Simulation summary

According to PBE, NaNbO3 [P21/c, No. 14] has a density of 4.37 g cm⁻³, a signed distance to the hull of all other phases (positive above) of 76 meV atom⁻¹ and a cohesion energy of 5.93 eV/atom. Experiment gives NaNbO3 (orthorhombic, Pbcm) a density of 4.55 g/cm³.

According to r2SCAN+U, O8SnTcV2 [C2/m, No. 12] has a density of 5.78 g cm⁻³.

According to PBE, BrNSr2 [R-3m, No. 166] has a density of 4.47 g cm⁻³, a signed distance to the hull of all other phases (positive above) of -150 meV atom⁻¹ and a cohesion energy of 3.76 eV/atom.

At the r2SCAN level, GeO6Sr2Tc [P63/mmc, No. 194] shows a density of 6.17 g cm⁻³, a signed distance to the hull of all other phases (positive above) of 81 meV atom⁻¹ and a cohesion energy of 5.47 eV/atom.

At the r2SCAN level, LuPPt [P-6m2, No. 187] shows a density of 12.22 g cm⁻³, a signed distance to the hull of all other phases (positive above) of -23 meV atom⁻¹, a cohesion energy of 5.88 eV/atom and a density of states at the Fermi level of 0.32 per eV per atom.

According to r2SCAN+U, MnNiO6Te [P312, No. 149] has a density of 5.91 g cm⁻³ and a signed distance to the hull of all other phases (positive above) of 16 meV atom⁻¹.

According to PBE, Ir3OsRu2Zn2 [P-6m2, No. 187] has a density of 16.16 g cm⁻³, a signed distance to the hull of all other phases (positive above) of -1 meV atom⁻¹, a cohesion energy of 5.87 eV/atom and a density of states at the Fermi level of 0.76 per eV per atom.

According to r2SCAN, BCNb2 [Cmcm, No. 63] has a density of 7.52 g cm⁻³, a signed distance to the hull of all other phases (positive above) of 32 meV atom⁻¹, a cohesion energy of 7.40 eV/atom and a density of states at the Fermi level of 0.34 per eV per atom.

At the r2SCAN level, YFeNi4 [P-6m2] shows a density of 7.69 g cm⁻³, a signed distance to the hull of all other phases (positive above) of 56 meV atom⁻¹, a cohesion energy of 4.79 eV/atom and a density of states at the Fermi level of 0.72 per eV per atom.

According to LDA, FeRuAl2 [Fm-3m] has a density of 7.21 g cm⁻³ and a density of states at the Fermi level of 0.91 per eV per atom.

At the r2SCAN+U level, AgCrF5 [P2/m] shows a density of 4.29 g cm⁻³ and a signed distance to the hull of all other phases (positive above) of 32 meV atom⁻¹.

At the PBE level, BaGd2O5Pd [P4/mbm, No. 127] shows a density of 8.09 g cm⁻³, a signed distance to the hull of all other phases (positive above) of 0 meV atom⁻¹ and a cohesion energy of 5.81 eV/atom.

At the PBE level, GeO2 [I4132, No. 214] shows a density of 1.79 g cm⁻³, a signed distance to the hull of all other phases (positive above) of 115 meV atom⁻¹ and a cohesion energy of 4.80 eV/atom. Measurements on GeO2 (phase not stated) find a cohesive energy of 340.9 kcal/mol (atomization energy per formula unit). Measurements on GeO2 (α) find a density of 6.239 g/cm³.

According to r2SCAN, VSeBr [Pmmn] has a density of 4.62 g cm⁻³, a signed distance to the hull of all other phases (positive above) of 59 meV atom⁻¹, a cohesion energy of 3.87 eV/atom and a density of states at the Fermi level of 0.35 per eV per atom.

According to r2SCAN, Au7IP10 [P-31m, No. 162] has a density of 8.03 g cm⁻³, a signed distance to the hull of all other phases (positive above) of -33 meV atom⁻¹ and a cohesion energy of 3.47 eV/atom.

At the r2SCAN level, TaTi6Zr2 [P3m1, No. 156] shows a density of 6.36 g cm⁻³, a cohesion energy of 5.21 eV/atom and a density of states at the Fermi level of 0.90 per eV per atom.